Calculated properties

Crystal; Space group; System; Theory; Result
Rh5Ni; -; (110) surface slab, about 8 Å thick ({100} on the underlying cubic axes), with Pt for the outermost Ni; DFT (r2SCAN); E_vac − E_F 5.23 eV
CuAl8; I4/mmm; -; DFT (r2SCAN); "cell length a 8.389 angstrom; c-axis lattice parameter 3.929 angstrom; crystallographic density D_x 3.355 g cm⁻³; nearest-neighbor distance averaged over all atoms 2.746 angstrom; min. internuclear distance 2.728 angstrom"